compound & space group & functional & remark & result \\
\hline
Ca2MoCu & P4/nmm & r²SCAN & the magnetic order is undecided & largest atomic moment 0.12 μB; magnetisation 0.05 T; size of the spin polarisation at Fermi level 16 % \\
MnFeN2 & I-42d & r²SCAN & - & largest atomic moment 3.21 μB; magnetisation 0.27 T; size of the spin polarisation at Fermi level 100 %; lead of parallel spins over the best other order -434.8 meV per magnetic atom \\
monoclinic Ba2CoNi4Ge4 & C2/m & r²SCAN & the magnetic order is undecided & largest atomic moment 1.69 μB; magnetisation 0.09 T; size of the spin polarisation at Fermi level 9 %; lead of parallel spins over the best other order -2 meV per magnetic atom \\
monoclinic Co2Au2O5 & C2/m & r2SCAN+U & the magnetic order is undecided & largest atomic moment 2.49 μB; magnetisation 0.34 T; size of the spin polarisation at Fermi level 69 %; lead of parallel spins over the best other order 0.0 meV per magnetic atom \\
LaNiInRuO6 & P42 & r2SCAN+U & - & largest atomic moment 1.67 μB; magnetisation 0.00 T; lead of parallel spins over the best other order -16 meV per magnetic atom \\
monoclinic Ge2VS7 & C2/m & r2SCAN+rVV10 & - & largest atomic moment 0.90 μB; magnetisation 0.00 T; lead of parallel spins over the best other order -129.2 meV per magnetic atom \\
tetragonal NbFe2Rh3 & P4/mmm & r²SCAN & the magnetic order is undecided & largest atomic moment 3.13 μB; magnetisation 0.86 T; size of the spin polarisation at Fermi level 19 %; lead of parallel spins over the best other order 1 meV per magnetic atom \\
triclinic Sr3RhO5 & P-1 & r²SCAN & the magnetic order is undecided & largest atomic moment 0.63 μB; magnetisation 0.06 T; size of the spin polarisation at Fermi level 92 %; lead of parallel spins over the best other order 1 meV per magnetic atom \\
triclinic Ba2NiAlN3 & P-1 & r²SCAN & - & largest atomic moment 0.73 μB; magnetisation 0.00 T; lead of parallel spins over the best other order -55 meV per magnetic atom \\
rhombohedral MnPdF6 & R-3 & r2SCAN+U & - & largest atomic moment 2.55 μB; magnetisation 0.00 T; lead of parallel spins over the best other order -1 meV per magnetic atom \\
orthorhombic CoAl2 & Pnma & r²SCAN & the magnetic order is undecided & largest atomic moment 0.47 μB; magnetisation 0.14 T; size of the spin polarisation at Fermi level 31 %; lead of parallel spins over the best other order 4 meV per magnetic atom \\
RuNbO5 & P21/c & r2SCAN+rVV10 & - & largest atomic moment 1.06 μB; magnetisation 0.00 T; lead of parallel spins over the best other order -181 meV per magnetic atom \\